Calculated properties

tetragonal ordered Mg<sub>2</sub>Hf<sub>0.5</sub>Zr<sub>0.5</sub>Pb (P4/mmm) was studied in DFT-LDA (remark: doubtful: it includes the strain energy of another functional's geometry), where its E<sub>mix</sub> (ref. Mg<sub>2</sub>HfPb and Mg<sub>2</sub>ZrPb, both P4/mmm) equals -0.133 meV per atom.